formula, symmetry, system, method, result
ordered Cd0.5Zn0.5Sb, P21/c, temperature: 300, Boltzmann equation in r²SCAN, "BTE-calculated mean phonon thermal conductivity κph at 300 K using the r²SCAN functional 1.13 W/mK; lowest principal lattice thermal conductivity at 300 K from the phonon Boltzmann equation with r2SCAN force constants 1.01 W/mK; max-to-min anisotropy ratio of the phonon thermal conductivity at 300 K from r²SCAN BTE calculations 1.23; mean relative phonon linewidth at 300 K (BTE, r2SCAN) 4.95 %; wave-like tunneling fraction of the lattice thermal conductivity at 300 K from the Boltzmann transport equation with r2SCAN 13.15 %"
HgSe3, C2, temperature: 300, Boltzmann equation in r²SCAN+rVV10, "BTE-calculated mean phonon thermal conductivity κph at 300 K using the r²SCAN functional 0.81 W/mK; lowest principal lattice thermal conductivity at 300 K from the phonon Boltzmann equation with r2SCAN force constants 0.68 W/mK; max-to-min anisotropy ratio of the phonon thermal conductivity at 300 K from r²SCAN BTE calculations 1.55; mean relative phonon linewidth at 300 K (BTE, r2SCAN) 3.12 %; wave-like tunneling fraction of the lattice thermal conductivity at 300 K from the Boltzmann transport equation with r2SCAN 9.60 %"
CuBO2, I-4m2, "temperature: 300, grain: 20", Boltzmann equation in r²SCAN, "BTE-calculated mean phonon thermal conductivity κph at 300 K using the r²SCAN functional 97.72 W/mK; lowest principal lattice thermal conductivity at 300 K from the phonon Boltzmann equation with r2SCAN force constants 59.26 W/mK; max-to-min anisotropy ratio of the phonon thermal conductivity at 300 K from r²SCAN BTE calculations 1.97; mean relative phonon linewidth at 300 K (BTE, r2SCAN) 0.63 %; wave-like tunneling fraction of the lattice thermal conductivity at 300 K from the Boltzmann transport equation with r2SCAN 0.32 %; average lattice thermal conductivity at 300 K for a grain size of 20 nm (r2SCAN) 27.4 W/mK"
BeSi4O9, Cccm, temperature: 300, Boltzmann equation in r²SCAN, BTE-calculated mean phonon thermal conductivity κph at 300 K using the r²SCAN functional 6.65 W/mK; lattice thermal conductivity along the least conductive direction at 300 K (r2SCAN) 5.59 W/mK; lattice thermal conductivity anisotropy κ_max/κ_min at 300 K (r2SCAN) 1.4; mode-averaged phonon linewidth normalized by frequency at 300 K with the r2SCAN meta-GGA 1.7 %; wave-like tunneling fraction of the lattice thermal conductivity at 300 K from the Boltzmann transport equation with r2SCAN 13.83 %